DFT results

According to DFT (PBE), Ag6AlBi (Pmm2) (+1.5% uniaxial strain along [010]) has a maximum first-shell bond length around aluminum of 3.317 angstrom.
According to DFT (PBE), In2AlPAs2 (Cm) (at 2 GPa) has a maximum first-shell bond length around aluminum of 2.481 angstrom and a volume change of -3.144 %.
According to DFT (PBE), NiAl5 (C2/m) (-4.5% uniaxial strain along [100]) has a maximum first-shell bond length around aluminum of 2.926 angstrom and an avg. transverse strain εT of 1.851 %.
According to rev-vdW-DF2, AlB3N4 (Pm, no. 6) (-1% uniaxial deformation along [100]) has a maximum first-shell bond length around aluminum of 1.953 angstrom and an avg. transverse strain εT of 0.114 %.
According to PBE+D3(BJ), TaAlF5 (Immm, no. 71) ((001) in-plane biaxial strain of +4.5%) has a maximum first-shell bond length around aluminum of 1.875 angstrom and an εzz (z normal to the (001) plane) of -0.803 %.
According to DFT (PBE), Ga3Al3AsP5 (P1, no. 1) (under an applied pressure of 0.5 GPa) has a maximum first-shell bond length around aluminum of 2.453 angstrom and a volume change of -0.640 %.
At the DFT (PBE) level, ordered In0.5GaAl0.5O3 (Cm, no. 8) (-1% uniaxial deformation along [100]) shows a maximum first-shell bond length around aluminum of 2.095 angstrom and an avg. transverse strain εT of 0.292 %.
At the DFT (PBE) level, Ga2AlP3 (Imm2, no. 44) shows a maximum first-shell bond length around aluminum of 2.382 angstrom.